First-principles data

r²SCAN run on ScZr8(10-10) surface (space group P6/mmm), 22.3 Å thick film finished: mean nearest-neighbour distance = 2.965 Å, geometric slab thickness excluding atomic radii = 20.09 Å, minimum nearest-neighbour distance = 2.853 Å
PBEsol run on CrRh2, (10-10) film, about 12 Å thick, with Pd for the outermost Rh finished: mean nearest-neighbour distance = 2.500 Å, thickness between the outermost atoms = 10.67 Å, first-neighbor distance from a substitutional site to the film's host atoms = 2.570 Å
r²SCAN run on BaIr2PdGa4(11-20) surface (space group R-3m), 6.4 Å thick film finished: mean nearest-neighbour distance = 2.623 Å, geometric slab thickness excluding atomic radii = 4.782 Å, minimum nearest-neighbour distance = 2.472 Å
r²SCAN run on Nb4V2Mo3 (space group P-3m1), (10-10) surface, 7.8 Å film finished: mean nearest-neighbour distance = 2.588 Å, geometric slab thickness excluding atomic radii = 6.306 Å, minimum nearest-neighbour distance = 2.464 Å
r²SCAN run on PtIn5(100) surface (space group I4/mcm), 3.5 Å thick film finished: mean nearest-neighbour distance = 2.780 Å, geometric slab thickness excluding atomic radii = 1.995 Å, minimum nearest-neighbour distance = 2.747 Å
HSE06 run on Ca2MgSe3(100) surface (space group Immm), 4.0 Å thick film finished: mean nearest-neighbour distance = 2.606 Å, geometric slab thickness excluding atomic radii = 2.967 Å, minimum nearest-neighbour distance = 2.502 Å
HSE06 run on Na2ThF6(11-20) surface (space group P-31m), 8.4 Å thick film finished: mean nearest-neighbour distance = 2.184 Å, geometric slab thickness excluding atomic radii = 6.868 Å, minimum nearest-neighbour distance = 2.107 Å
r²SCAN+rVV10 run on V3CrSe8 (space group R-3m), sheet, 1 layer finished: mean nearest-neighbour distance = 2.489 Å, thickness between the outermost atoms = 3.061 Å, unit-cell edge length a = 6.841 Å
r²SCAN run on MgYPdAg(110) surface (space group F-43m), 21.6 Å thick film finished: mean nearest-neighbour distance = 2.871 Å, geometric slab thickness excluding atomic radii = 19.58 Å, minimum nearest-neighbour distance = 2.750 Å
PBEsol run on MnFe3Co(010) surface (space group Imm2), 5.2 Å thick film finished: mean nearest-neighbour distance = 2.395 Å, geometric slab thickness excluding atomic radii = 3.849 Å, minimum nearest-neighbour distance = 2.378 Å
r²SCAN run on Ba2Hf3O8(110) surface (space group C2/m), 5.7 Å thick film finished: mean nearest-neighbour distance = 2.071 Å, geometric slab thickness excluding atomic radii = 4.057 Å, minimum nearest-neighbour distance = 1.886 Å
r²SCAN run on LaCoC2 (space group Cc), (010) surface, 8.1 Å film finished: mean nearest-neighbour distance = 1.811 Å, geometric slab thickness excluding atomic radii = 6.498 Å, minimum nearest-neighbour distance = 1.338 Å